Computed values

When Cs2 S2 Se2 W1 in Pnma is calculated with HSE06 hybrid DFT, the theoretical smallest direct band-gap energy E<sub>g</sub>,dir is 2.51 eV. When a (010) slab of B1 C2 Cl1 F12 O2 in P1 is calculated with r²SCAN+rVV10, the surface formation energy is 0.1 J/m2. When Cd2 In1 Sb1 Te2 in Pmn2<sub>1</sub> is calculated with r²SCAN+rVV10, the magnetic moment per atom is 0.0 Bohr magnetons per atom. We ran Boltzmann equation in PET-MAD, on a structure that the potential relaxed and DFT didn't on Ag2 Au1 Cu9 O6 in P-3m1 (temperature: 300) and found that its average κ<sub>L</sub> at 300 K (MLIP, BTE) is 2.85 W/(m K), its largest principal value of the lattice thermal conductivity tensor at 300 K (machine learning interatomic potential, phonon BTE) is 3.34 W/(m K), its lowest directional lattice thermal conductivity at 300 K from the Boltzmann transport equation with a machine-learning interatomic potential is 2.61 W/(m K), its ratio of κ<sub>L</sub> along the most conductive direction to that along the least conductive at 300 K (Boltzmann transport, ML interatomic potential) is 1.28, its MLIP-BTE average κ<sub>lat</sub> at 300 K with no isotope scattering is 2.87 W/(m K) and its avg. phonon linewidth/frequency (300 K, BTE, ML potential) is 2.63 %.